{"formula": "RuSn₄P₄", "sg": "P1", "xc": "r²SCAN", "density [g cm⁻³]": 5.836, "⟨d_NN⟩ [Å]": 2.482, "a [Å]": 5.439, "b-axis lattice constant [Å]": 6.162, "c [Å]": 6.767, "⟨d_NN⟩ (Sn site, 4-fold coordination) [Å]": 2.590}
{"formula": "MgV₂F₆", "sg": "C2/m", "xc": "r2SCAN+D3(BJ)", "remark": "not the ground state", "density [g cm⁻³]": 3.648, "⟨d_NN⟩ [Å]": 2.036, "a [Å]": 9.972, "b-axis lattice constant [Å]": 3.180, "c [Å]": 6.906, "angle β between the conventional lattice vectors a and c [°]": 93.33}